compound	symmetry	system	theory	remark	result
C1 Cu6 Mg2	No. 225	-	HSE06 hybrid DFT	doubtful	density of states within about 0.2 eV of the Fermi energy 0.283 states/eV per atom
Mo3 Pb1	No. 223	-	HSE12s	-	density of states within about 0.2 eV of the Fermi energy 0.469 states/eV per atom
ordered NbAs0.5P0.5	No. 160	in the Hf2AsP lattice	DFT (PBEsol)	-	density of states within about 0.2 eV of the Fermi energy 0.878 states/eV per atom; Fermi-surface average of vF 4.066 10⁵ m/s; free-carrier plasma energy averaged over all directions 5.031 eV; in-plane Drude plasma frequency 4.654 eV; ρ0λ averaged over transport directions 9.284 10⁻¹⁶ Ω m²; resistivity–mean free path product in the basal plane 10.91 10⁻¹⁶ Ω m²
Mn1 O6 Pd2 Pt1	No. 65	-	WC	-	density of states within about 0.2 eV of the Fermi energy 0.407 states/eV per atom; DOS spin polarization near EF -24.58 %; max. atomic spin moment ms 4.111 μ_B